* film of rhombohedral Bi(01-12) on tetragonal BaZrN2(001): r2SCAN+rVV10 shortest distance across the interface 2.21 Å, interfacial dipole 1.91 eV
* film of tetragonal FeNi(101) on monoclinic As2Se3(010): r2SCAN+rVV10 shortest distance across the interface 2.30 Å, interfacial dipole -0.08 eV
* film of tetragonal W5Si3(110) on trigonal Te(10-10): r2SCAN+rVV10 shortest distance across the interface 2.63 Å, interfacial dipole 0.01 eV
* film of cubic TaC(100) on tetragonal HgCdTe2(001) [zincblende (100)]: r2SCAN+rVV10 shortest distance across the interface 2.91 Å, interfacial dipole -0.87 eV
* P4/mmm FePd(001) on F-43m ZnTe(100): r2SCAN+rVV10 shortest distance across the interface 2.52 Å, interfacial dipole -1.29 eV
* film of TiSi2(001) (Fddd) on hexagonal MnTe(0001): r2SCAN+rVV10 shortest distance across the interface 2.56 Å, interfacial dipole -1.72 eV
* film of orthorhombic Pd2B(010) on orthorhombic LaScO3(100): r2SCAN+rVV10 shortest distance across the interface 1.37 Å, interfacial dipole 1.31 eV
* film of cubic FeNi3(111) on rhombohedral Sb2Te3(0001): r2SCAN+rVV10 shortest distance across the interface 2.57 Å, interfacial dipole 0.81 eV